Q: What does DFT (PBE) give for Ge2ZrSiO6 (space group P4/mmm) (on the lattice of Ge2ZrTiO6)?
A: The avg. NN distance r_NN is 2.040 Å and the ⟨d⟩ from the Si site to its 6 NNs is 1.912 Å.

Q: What does DFT (LDA) give for GeSc2Se2Te2 (space group #44) (-3% biaxial strain in the (001) plane, other dimensions held)?
A: The avg. NN distance r_NN is 2.650 Å and the minimum first-shell coordination distance d_min of Te is 2.694 Å.

Q: What does DFT (PBEsol) give for ZrGeSb (space group P4/nmm) (+3% shear strain between [100] and [001])?
A: The avg. NN distance r_NN is 2.802 Å, the minimum first-shell coordination distance d_min of Zr is 2.825 Å and the distance from zirconium to the furthest atom in its first coordination sphere is 3.100 Å.

Q: What does DFT (PBEsol) give for Ga3AlO6 (space group Cm) (+2% uniaxial strain along [010], other dimensions held)?
A: The avg. NN distance r_NN is 1.864 Å, the minimum first-shell coordination distance d_min of Al is 1.876 Å and the distance from aluminum to the furthest atom in its first coordination sphere is 2.052 Å.